DFT results

## WMoS2Se2 (#156), neutral Se vacancy (VSe) (site 4 of 4), calculated in a cell of 36 atoms
PBE+D3(BJ) results
calculated occupied-unoccupied gap: 0.000 eV

## Ge2CO2 (#119), nanosheet, 2-layer
PBE+D3(BJ) results
IP: 7.6 eV

## TiZnO2Cl2 (#25)
MACE-MPA-0+D3(BJ) (machine-learned potential) results
volume: 17 A^3/atom

## Hg2Cd2SeTe3 (#156)
PET-OMat-S (machine-learned potential) results
remark: without LO-TO splitting
highest optical phonon frequency at Γ: 155 1/cm

## NiO (Fm-3m), Li substituting for Ni, 25% Li
DFT-r2SCAN results
remark: not the ground state
N(E) within ~0.4 eV of E_F: 0.214 states/eV per atom
spin polarization near the Fermi level: 84.81 %
net magnetic moment of the simulation cell (spin only): 5 Bohr magnetons
highest spin moment of any atom: 1.488 Bohr magnetons

## Al5Cu3Rh2 (#8)
DFT-r2SCAN results
remark: doubtful: it includes the strain energy of another functional's geometry
formation energy per atom: -0.5 eV atom⁻¹

## GaAl3In8P12 (#1)
DFT-PBEsol results
ρ: 4.228 g/cm3
mean nearest-neighbour (NN) spacing: 2.438 angstrom
cell parameter a: 8.108 angstrom
b lattice parameter: 8.114 angstrom
unit-cell edge length c: 10.72 angstrom
avg. distance from Ga to its 4 NNs: 2.390 angstrom

## Ti3VO8 (Cmmm), neutral H interstitial, 24-atom cell
DFT-PBEsol results
max. displacement of host atoms: 0.257 angstrom